Crystal & Method & Hirshfeld atomic charge q(Si) in the product [e] & Hirshfeld atomic charge q(Ge) in the product [e] \\
\hline
the gas-phase insertion SiH(CH3)3 + GeH2 → CH3GeH2SiH(CH3)CH3 & ωB97X-D3(BJ) & 0.26 & 0.20 \\